Simulation summary

crystal & symmetry & functional & result \\
\hline
Ge(SO$_{4}$)$_{2}$ (germanium(IV) sulfate) & C2/c, #15 & r²SCAN+rVV10 & B$_{0}$ 20 GPa \\
Cu$_{4}$Pt$_{3}$Ti$_{2}$ & C2/m, #12 & r2SCAN & (ρλ)_max (worst transport axis) 28.5 ×10⁻¹⁶ Ω m² \\